First-principles data

[GGA-PBEsol] PtSiZr4 in P4/mcc, no. 124: C33 = 232.1 GPa, C44 = 52.93 GPa, VRH Poisson's ratio = 0.342, longitudinal wave speed cL in a polycrystal = 4.977 km s⁻¹, transverse sound velocity vt of the polycrystalline aggregate = 2.442 km s⁻¹, θD from elastic constants = 304.0 K
[GGA-PBEsol] As2CaO8Sr2 in R-3m, no. 166: C33 = 221.5 GPa, C44 = 28.53 GPa, highest Γ-point phonon frequency of the simulation cell = 900.8 cm-1, VRH Poisson's ratio = 0.314, longitudinal wave speed cL in a polycrystal = 5.633 km s⁻¹, transverse sound velocity vt of the polycrystalline aggregate = 2.932 km s⁻¹
[GGA-PBEsol] Au2MoPd2 in P-3m1, no. 164: C33 = 287.6 GPa, C44 = 35.13 GPa, VRH Poisson's ratio = 0.410, longitudinal wave speed cL in a polycrystal = 4.091 km s⁻¹, transverse sound velocity vt of the polycrystalline aggregate = 1.598 km s⁻¹, θD from elastic constants = 215.5 K
[GGA-PBEsol] LaSiZn3 in I4mm, no. 107: C33 = 134.2 GPa, C44 = 74.99 GPa, VRH Poisson's ratio = 0.235, longitudinal wave speed cL in a polycrystal = 4.993 km s⁻¹, transverse sound velocity vt of the polycrystalline aggregate = 2.939 km s⁻¹, θD from elastic constants = 368.7 K
[GGA-PBEsol] AgCu3Pd2 in P4/mmm, no. 123: C33 = 192.0 GPa, C44 = 104.1 GPa, VRH Poisson's ratio = 0.371
[GGA-PBEsol] La4Sc in I4/mmm, no. 139: C33 = 45.95 GPa, C44 = 26.23 GPa, VRH Poisson's ratio = 0.217, longitudinal wave speed cL in a polycrystal = 3.054 km s⁻¹, transverse sound velocity vt of the polycrystalline aggregate = 1.837 km s⁻¹, θD from elastic constants = 191.2 K
[GGA-PBEsol] Ge2PdY2 in P4/mbm, no. 127: C33 = 165.4 GPa, C44 = 77.84 GPa, VRH Poisson's ratio = 0.294, longitudinal wave speed cL in a polycrystal = 4.814 km s⁻¹, transverse sound velocity vt of the polycrystalline aggregate = 2.598 km s⁻¹, θD from elastic constants = 318.3 K
[GGA-PBEsol] BLa2Pd6 in P-3m1, no. 164: C33 = 197.8 GPa, C44 = 35.16 GPa, VRH Poisson's ratio = 0.339, longitudinal wave speed cL in a polycrystal = 4.368 km s⁻¹, transverse sound velocity vt of the polycrystalline aggregate = 2.154 km s⁻¹, θD from elastic constants = 279.2 K
[GGA-PBEsol] AlLa5Zn4 in P4/mmm, no. 123: C33 = 72.21 GPa, C44 = 38.89 GPa, VRH Poisson's ratio = 0.280, longitudinal wave speed cL in a polycrystal = 3.696 km s⁻¹, transverse sound velocity vt of the polycrystalline aggregate = 2.042 km s⁻¹, θD from elastic constants = 230.6 K
[GGA-PBEsol] N2NaTa in I-42d, no. 122: C33 = 93.56 GPa, C44 = 44.74 GPa, VRH Poisson's ratio = 0.279, longitudinal wave speed cL in a polycrystal = 4.329 km s⁻¹, transverse sound velocity vt of the polycrystalline aggregate = 2.397 km s⁻¹, θD from elastic constants = 318.7 K
[GGA-PBEsol] ordered Sr0.25Ca0.75Mg in P4/mmm, no. 123: C33 = 34.05 GPa, C44 = 23.91 GPa, VRH Poisson's ratio = 0.255
[GGA-PBEsol] ordered Mg0.2Cd0.8O in I4/m, no. 87: C33 = 220.4 GPa, C44 = 57.20 GPa, VRH Poisson's ratio = 0.332, longitudinal wave speed cL in a polycrystal = 5.410 km s⁻¹, transverse sound velocity vt of the polycrystalline aggregate = 2.713 km s⁻¹, θD from elastic constants = 392.8 K
[GGA-PBEsol] CHf2N2Nb in I4mm, no. 107: C33 = 608.0 GPa, C44 = 137.7 GPa, VRH Poisson's ratio = 0.241, longitudinal wave speed cL in a polycrystal = 6.606 km s⁻¹, transverse sound velocity vt of the polycrystalline aggregate = 3.857 km s⁻¹, θD from elastic constants = 566.5 K
[GGA-PBEsol] Ba4Ca5Sr4 in I4/m, no. 87: C33 = 15.04 GPa, C44 = 11.96 GPa, VRH Poisson's ratio = 0.325, longitudinal wave speed cL in a polycrystal = 2.621 km s⁻¹, transverse sound velocity vt of the polycrystalline aggregate = 1.335 km s⁻¹, θD from elastic constants = 121.1 K
[GGA-PBEsol] AsCd4ISe2 in I-42m, no. 121: C33 = 56.50 GPa, C44 = 17.52 GPa, VRH Poisson's ratio = 0.366, longitudinal wave speed cL in a polycrystal = 3.298 km s⁻¹, transverse sound velocity vt of the polycrystalline aggregate = 1.517 km s⁻¹, θD from elastic constants = 163.3 K
[GGA-PBEsol] GaSn2Y6 in P-62m, no. 189: C33 = 77.56 GPa, C44 = 36.29 GPa, VRH Poisson's ratio = 0.286, longitudinal wave speed cL in a polycrystal = 4.223 km s⁻¹, transverse sound velocity vt of the polycrystalline aggregate = 2.312 km s⁻¹, θD from elastic constants = 255.3 K